Simulation summary

C5H9NO3S (P212121) | r²SCAN+rVV10 | electrons per atom (filled shells, C 2p) 2.5 | band centre from the valence band top (filled shells, C 2p) -5.24 eV | electrons per atom (filled shells, H 1s) 0.6 | band centre from the valence band top (filled shells, H 1s) -5.51 eV | electrons per atom (filled shells, O 2p) 4.7 | band centre from the valence band top (filled shells, O 2p) -3.71 eV
Zr4Re2N (Fd-3m) | r2SCAN meta-GGA | unscreened plasma energy of free electrons 2.30 eV | lowest plasmon 20.17 eV | plasmonic quality −ε1/ε2 at 633 nm 0.03 | sunlight absorbed by an opaque piece 39 % | daylight through a 10 nm film 16 % | mean interband ε2 from 800 to 2500 nm 48
Cd$_{2}$ULaSb$_{2}$O$_{2}$ (P4mm, tetragonal) | r2SCAN meta-GGA | electrons per atom (filled shells, Sb 5p) 4.2 | band centre from the Fermi level (filled shells, Sb 5p) -3.36 eV | electrons per atom (filled shells, O 2p) 4.7 | band centre from the Fermi level (filled shells, O 2p) -5.47 eV
Th$_{2}$PuS$_{3}$ (thorium plutonium sulfide) (C2/m, monoclinic) | r2SCAN meta-GGA | states at the Fermi level per eV per atom of its element (Th 6d) 0.55 | states at the Fermi level per eV per atom of its element (Th 5f) 0.37 | states at the Fermi level per eV per atom of its element (Pu 6d) 0.37 | states at the Fermi level per eV per atom of its element (Pu 5f) 1.45 | states at the Fermi level per eV per atom of its element (S 3p) 0.053
Sn$_{5}$TeSe$_{4}$ (C2/m, monoclinic) | r²SCAN+rVV10 | elastic constant (C46) -18.7 GPa
Rh$_{3}$Sb (rhodium antimonide) (Pm$\bar{3}$m, cubic) | r2SCAN meta-GGA (remark: metallic, and in good metals electrons carry most of the heat) | electronic thermal conductivity by Wiedemann Franz at 300 K 42 W/(m K) | bulk over shear modulus 2.00 | longitudinal sound speed 5.65 km/s | transverse sound speed 3.10 km/s | mean sound speed 3.45 km/s | Debye temperature 416 K | minimum lattice thermal conductivity 1.1 W/(m K)
Sr$_{3}$InCrO$_{6}$ (strontium indium chromium oxide) (R$\bar{3}$c, rhombohedral) | r²SCAN+U | shear modulus 69.4 GPa | Young's modulus 174 GPa | Poisson ratio 0.26 | density 5.76 g/cm³ | hydrostatic bulk modulus 119 GPa | universal anisotropy index 0.30
Y-Mg-Al compound YMg$_{4}$Al$_{2}$ (Cmmm, orthorhombic) | r2SCAN meta-GGA | bulk modulus 51 GPa
PtIrI6Br (P312) | HSE06 hybrid DFT | computed band gap 1.00 eV
C$_{8}$H$_{11}$Cl$_{2}$N$_{3}$O$_{4}$ (P$\bar{1}$, triclinic) | r²SCAN+rVV10 | distance to the next valence band 0.07 eV
La-Pd-Zn compound LaPd$_{2}$Zn (Pnma, orthorhombic) | r2SCAN meta-GGA | electrons per atom (filled shells, La 5d) 2.2 | band centre from the Fermi level (filled shells, La 5d) -2.53 eV | electrons per atom (filled shells, La 4f) 0.2 | band centre from the Fermi level (filled shells, La 4f) -2.21 eV | electrons per atom (filled shells, Pd 4d) 9.4 | band centre from the Fermi level (filled shells, Pd 4d) -3.10 eV
BiMnO$_{4}$ (bismuth manganese oxide) (P2/c, monoclinic) | HSE06 hybrid DFT | computed band gap 1.24 eV
GaCr$_{3}$Se$_{5}$ (gallium chromium selenide) (C2/m, monoclinic) | r²SCAN shifted to the HSE06 gap | refractive index at long wavelengths 3.39 | electronic permittivity 11.5 | refractive index at 589 nm 3.66 | birefringence at long wavelengths 0.243 | birefringence at 589 nm 0.452 | onset of direct absorption at 1 per μm 1.15 eV
K2LiGaAs2 (Cmce) | HSE06 hybrid DFT | computed band gap 1.55 eV
AgPdF4 (I4/mcm) | r2SCAN meta-GGA | magnetisation 0.14 T | spin polarisation at Fermi level -97 %
Sr-Pd-Zn compound Sr$_{2}$PdZn$_{3}$ (Pmm2, orthorhombic) | r2SCAN meta-GGA | formation energy -0.40 eV/atom